DFT results

compound & system & functional & remark & isotropic HFCC for ¹³C [MHz] & ¹³C anisotropic hyperfine parameter b (A∥ = a + 2b) [MHz] \\
\hline
4H-SiC & magnesium substituting for silicon complexed with a vacancy on the silicon sublattice, 4H polytype, charge +1, spin 3/2, on the quasi-cubic site of Si and the quasi-cubic site of Si, about C1 symmetry, nucleus: C with 4 Si at 1.88 to 1.90 Å, 2.94 Å from the atom with the most spin & r2SCAN on HSE06 geometries & a state with opposed spins is lower; the ground state is unsure; in a test radical the isotropic part was over 25% off the all-electron value & 11.1 & 2.99 \\